DFT results

PBEsol with a finer k-mesh on r2SCAN+rVV10 geometries gives a shorted capacitor of polar (Pca21) HfO2 (001) between O-ended RuO2(100) electrodes (8 cation planes thick, rutile RuO2 strained to fit the film, abrupt single-domain model, polarization counted from cubic fluorite, polarized from bottom to top, with one O moved from the film's outermost layer into the electrode at the top interface, one per 79 Å², neutral cell) (remark: the same calculation in r2SCAN+rVV10 missed its lab check; an electrode reconstructed; an energy is sensitive to spin) an energy to move that O into the electrode of 5.27 eV.